DFT results

crystal  space group  system  functional  calculated VBM–CBM gap [eV]
CaYNi2  P4/mmm, #123  on the lattice of CaYPt2  PBEsol+DMFT  0.0
CsSnF2Br  Cm  +0.75% uniaxial strain along [010]  hybrid DFT (HSE06)  3.8